Co4GeB [Pnma] by r²SCAN => formation energy -0.05 eV per atom
TaAs2 (20-1) covered by Mg (0001), coincidence cell 2 by r2SCAN+rVV10 => work of separation 1.98 J/m², shortest distance across 2.58 Å, contact potential -1.29 eV
Cu (100) covered by InBi (001) by r2SCAN+rVV10 => work of separation 1.31 J/m², shortest distance across 2.77 Å, contact potential 0.0410 eV
YTaO4 (001) deposited on Cu3VSe4 (110) by r2SCAN+rVV10 with HSE06 band edges => valence offset (film less substrate) -3.49 eV, conduction offset (film less substrate) 0.441 eV
Bi2Al4O9 (010) deposited on CoF2 (100) by r2SCAN+rVV10 with HSE06 band edges => valence offset (film less substrate) -0.506 eV, conduction offset (film less substrate) -1.61 eV
Ta0.9Al0.1O2.4/4H-SiC gate stack by r2SCAN with hybrid band edges (remark: a learned potential made the glass) => hole barrier 2.37 eV
AlP (100) deposited on CaCl2 (110), coincidence cell 3 by r2SCAN+rVV10 with HSE06 band edges => valence offset (film less substrate) 1.76 eV, conduction offset (film less substrate) -3.02 eV
BaZrO3 (100) deposited on NaBr (100) by r2SCAN+rVV10 with HSE06 band edges => valence offset (film less substrate) -0.890 eV, conduction offset (film less substrate) -1.55 eV
GaAs (110) covered by LaOF (100) by r2SCAN+rVV10 => work of separation 1.28 J/m², shortest distance across 1.94 Å, interface dipole -2.84 eV
Fm-3m Pt(111) on Pmc21 InGaN2(010) [wurtzite (10-10)] by r2SCAN+rVV10 with HSE06 band edges (remark: this method failed a lab check: a barrier's change between two metals on one substrate) => electron barrier 0.459 eV, hole barrier 1.14 eV
FeCo (110) covered by Mg (0001) by r2SCAN+rVV10 => work of separation 2.59 J/m², shortest distance across 2.51 Å, contact potential -1.14 eV
ZrGe (110) covered by Pt (110), coincidence cell 3 by r2SCAN+rVV10 => work of separation 4.61 J/m², shortest distance across 2.47 Å, contact potential 1.43 eV
TiN (100) on a PbI2 (0001) [4H polytype] substrate by r2SCAN+rVV10 with HSE06 band edges (remark: this method failed a lab check: a barrier's change between two metals on one substrate) => electron barrier -0.597 eV, hole barrier 2.80 eV
InxGa1−xAs (x = 0.625)/InAs1−xPx (x = 0.5625) heterojunction, strained to In0.5Al0.5As (001) by HSE06+SOC => electron barrier from the first layer into the second 0.165 eV, hole barrier from the first layer into the second 0.191 eV, theoretical first layer's gap 0.540 eV, theoretical second layer's gap 0.895 eV
Sb(0001) on Ti-ended Ti2SnC(0001) (211 MAX structure) by r2SCAN+rVV10 => work of separation 2.14 J/m², spacing 2.31 Å
tetragonal ZrO2 (100) covered by Nb5Si3 (110), coincidence cell 2 by r2SCAN+rVV10 (remark: this method failed a lab check: work of separation) => work of separation 2.05 J/m²